We ran ωB97M-V/SMD//B3LYP-D4 on the second intermediate in the aqueous cleavage of the B-O bond of B(OH)2-OSi(OH)3 (a cluster model of borosilicate glass) by two HF (3 further explicit waters, etchant at 1 mol/L, its parts already together, associative path; at this point: adduct) and found that its B-O Wiberg bond order (bond to the leaving group) is 0.83, its intrinsic atomic orbital charge on the central B is 0.99 e, its intrinsic atomic orbital charge on the leaving O is -0.89 e and its B-F Wiberg bond order (new bond) is 0.74. We ran ωB97M-V/SMD//B3LYP-D4 on the fourth transition state in the aqueous cleavage of the B-O bond of B(OH)2-OSi(OH)3 (a cluster model of borosilicate glass) by HF with acetic acid (3 further explicit waters, etchant at 1 mol/L, its parts already together, associative path; at this point: B-O breaks) and found that its B-O Wiberg bond order (bond to the leaving group) is 0.28, its intrinsic atomic orbital charge on the central B is 1.00 e and its intrinsic atomic orbital charge on the leaving O is -0.84 e. We ran ωB97M-V/SMD//B3LYP-D4 on the second intermediate in the aqueous cleavage of the B-O bond of B(OH)2-OSi(OH)3 (a cluster model of borosilicate glass) by acetic acid (3 further explicit waters, etchant at 1 mol/L, associative path; at this point: adduct) and found that its B-O Wiberg bond order (bond to the leaving group) is 0.57, its intrinsic atomic orbital charge on the central B is 0.89 e and its intrinsic atomic orbital charge on the leaving O is -0.79 e. When the second transition state in the aqueous cleavage of the B-O bond of B(OH)2-OPO(OH)2 (a cluster model of borophosphosilicate glass) by HF (3 further explicit waters, etchant at 1 mol/L, associative path; at this point: B-O breaks) is calculated with ωB97M-V/SMD//B3LYP-D4, the B-O Wiberg bond order (bond to the leaving group) is 0.23, the intrinsic atomic orbital charge on the central B is 1.02 e and the intrinsic atomic orbital charge on the leaving O is -0.99 e. When the first intermediate in the aqueous cleavage of the B-O bond of B(OH)2-OSi(OH)3 (a cluster model of borosilicate glass) by H2PO4⁻ (3 further explicit waters, etchant at 1 mol/L, associative path; at this point: adduct) is calculated with ωB97M-V/SMD//B3LYP-D4, the B-O Wiberg bond order (bond to the leaving group) is 0.79, the intrinsic atomic orbital charge on the central B is 0.87 e and the intrinsic atomic orbital charge on the leaving O is -0.91 e. When the third transition state in the aqueous cleavage of the B-O bond of B(OH)2-OSi(OH)3 (a cluster model of borosilicate glass) by water (helped by ethylenediamine) (3 further explicit waters, etchant at 1 mol/L, associative path; at this point: B-O breaks) is calculated with ωB97M-V/SMD//B3LYP-D4, the B-O Wiberg bond order (bond to the leaving group) is 0.23, the intrinsic atomic orbital charge on the central B is 0.93 e and the intrinsic atomic orbital charge on the leaving O is -1.01 e. When the first intermediate in the aqueous cleavage of the B-O bond of B(OH)2-OSi(OH)3 (a cluster model of borosilicate glass) by H2F3⁻ (3 further explicit waters, etchant at 1 mol/L, associative path; at this point: adduct) is calculated with ωB97M-V/SMD//B3LYP-D4, the B-O Wiberg bond order (bond to the leaving group) is 0.79, the intrinsic atomic orbital charge on the central B is 0.94 e, the intrinsic atomic orbital charge on the leaving O is -0.92 e and the B-F Wiberg bond order (new bond) is 0.69. When the first intermediate in the aqueous cleavage of the B-O bond of B(OH)2-OSi(OH)3 (a cluster model of borosilicate glass) by HF (3 further explicit waters, etchant at 1 mol/L, associative path; at this point: adduct) is calculated with ωB97M-V/SMD//B3LYP-D4, the B-O Wiberg bond order (bond to the leaving group) is 0.78, the intrinsic atomic orbital charge on the central B is 0.96 e, the intrinsic atomic orbital charge on the leaving O is -0.91 e and the B-F Wiberg bond order (new bond) is 0.70.